Si3Ge2Sn (I-4m2) by DFT (PBEsol) => elastic constant C33 119.3 GPa, elastic constant C44 55.54 GPa, ν_H 0.244, Vickers hardness predicted by an empirical model 6.854 GPa
NbSn2(001) slab (I4/mmm, No. 139), film thickness 18.5 Å by hybrid DFT (HSE06) => density of states within about 0.2 eV of the Fermi energy 0.373 states/eV per atom